Calculated properties

At the HSE06-D3//r2SCAN+rVV10 level, AlEt3 adsorbed on bare Si(100), with buckled dimers (p(2×2)) (coverage 0.85 per nm², reacted: split into AlC4H10 (on Si) and C2H5 (on Si), 1 Al-C bond opened) (remark: the same calculation in r2SCAN+rVV10 missed its lab check; counts from the monomer, though the vapour can be largely dimers; other products may be lower) shows an energy of reactive adsorption from the gas phase, negative for exothermic adsorption of -3.38 eV.

At the r2SCAN+rVV10 level, bis(cyclopentadienyl)dimethylhafnium adsorbed on a-WO3 surface (4.1 OH nm⁻²) representing the native oxide of tungsten (1.46 nm² of surface per supercell) (remark: one patch of a glass that a learned potential made) shows an adsorption-induced dipole moment per cell, positive if its positive end points away from the surface of 0.08 e Å, a ΔZPE for adsorption of 0.03 eV and a harmonic ΔS of adsorption at 250 °C and 1 bar of -190 J/(mol K).

According to one-shot HSE06 on r2SCAN+rVV10 orbitals and geometries, an unsupported (011) nanosheet comprising 6 cationic layers of orthorhombic Pca21-Hf0.5Zr0.5O2 (c as the polar axis, Hf layers alternating with Zr layers, 37 Å² surface cell with 1 H⁺ bound to the negative side and 1 OH⁻ to the positive side) (remark: not checked against measurements; sensitive to the arrangement of H; the k-mesh can miss a band edge) has an electron affinity (EA) based on the bulk conduction band edge, on the face with positive polarisation charge of 2.25 eV and an E_vac − E_CBM(bulk) at the negative polar face of 1.15 eV.

At the rev-vdW-DF2 level, cubic Hf3N4 (space group I-43d, cubic) (remark: not checked against measurements) shows a Gibbs free energy of formation at 200 °C from solid Hf and N2 gas at 1 bar (harmonic approximation) of -1.456 eV/atom, a Gibbs free energy of formation at 300 °C from solid Hf and N2 gas at 1 bar (harmonic approximation) of -1.402 eV/atom and a Gibbs free energy of formation at 400 °C from solid Hf and N2 gas at 1 bar (harmonic approximation) of -1.348 eV/atom.